Within r2SCAN+rVV10, rock salt Zn0.67Mg0.33O with Se on 4.17% of the anion sites (unstressed, disorder represented by a single Zn32Mg16O46Se2 quasirandom cell) (remark: this method missed its lab check) is found to have an energy relative to the wurtzite phase of 84.5 meV per formula unit.
zinc blende ZnO with La on 4.17% of the cation sites and compensating vacancies on 2.08% of the cation sites (stress-free, one quasi-random Zn45La2O48 cell) was studied in r2SCAN (remark: not checked against measurements), where its energy relative to the wurtzite phase equals 16.1 meV per formula unit.
rock salt GaN with Be on 16.7% of the cation sites and Hf on 16.7% of the cation sites (stress-free, one quasi-random Ga32Be8Hf8N48 cell) was studied in PBEsol (remark: the same calculation in r2SCAN+rVV10 missed its lab check), where its energy relative to the wurtzite phase equals 525.2 meV per formula unit.
Within r2SCAN+rVV10, cubic zinc-blende AlN with 12.5% of the cations substituted by Ga and 12.5% by Lu (unstressed, disorder represented by a single Al36Ga6Lu6N48 quasirandom cell) (remark: not checked against measurements) is found to have an energy relative to the wurtzite phase of 48.8 meV per formula unit.
zincblende Zn0.67Mg0.33O with 4.17% of the anion sites occupied by S (unstressed, disorder represented by a single Zn32Mg16O46S2 quasirandom cell) was studied in r2SCAN (remark: not checked against measurements), where its energy relative to the wurtzite phase equals 25.6 meV per formula unit.
cubic zinc-blende GaN with 4.17% of the cations substituted by Mg and 4.17% by Sn (unstressed, disorder represented by a single Ga44Mg2Sn2N48 quasirandom cell) was studied in LDA (remark: not checked against measurements), where its energy relative to the wurtzite phase equals 20.3 meV per formula unit.
cubic zinc-blende AlN with 16.7% of the cations substituted by Mg and 16.7% by Sn (unstressed, disorder represented by a single Al32Mg8Sn8N48 quasirandom cell) was studied in r2SCAN+rVV10 (remark: not checked against measurements), where its energy relative to the wurtzite phase equals 16.6 meV per formula unit.
rs-AlN with 8.33 cation% Ga and 8.33 cation% Y (unstressed, disorder represented by a single Al40Ga4Y4N48 quasirandom cell) was studied in HSE06 on r2SCAN+rVV10 geometries (remark: the same calculation in r2SCAN+rVV10 missed its lab check), where its energy relative to the wurtzite phase equals 376.8 meV per formula unit.
cubic (zinc blende) ZnO with 8.33 cation% substitutional Li and compensating O vacancies (4.17% of O sites) (unstressed, disorder represented by a single Zn44Li4O46 quasirandom cell) was studied in LDA (remark: not checked against measurements), where its energy relative to the wurtzite phase equals 13.7 meV per formula unit.
zinc blende ZnO with Mn on 8.33% of the cation sites (stress-free, one quasi-random Zn44Mn4O48 cell) was studied in PBEsol (remark: not checked against measurements; a structure has almost no gap, so the k-mesh may be too coarse), where its energy relative to the wurtzite phase equals 10.6 meV per formula unit.
zinc blende AlN with Ca on 8.33% of the cation sites and Sn on 8.33% of the cation sites (stress-free, one quasi-random Al40Ca4Sn4N48 cell) was studied in PBEsol (remark: not checked against measurements), where its energy relative to the wurtzite phase equals 34.2 meV per formula unit.
rock-salt ZnS doped with 50 at.% Cd (cation basis) (unstressed, disorder represented by a single Zn24Cd24S48 quasirandom cell) was studied in LDA (remark: the same calculation in r2SCAN+rVV10 missed its lab check), where its energy relative to the wurtzite phase equals 337.9 meV per formula unit.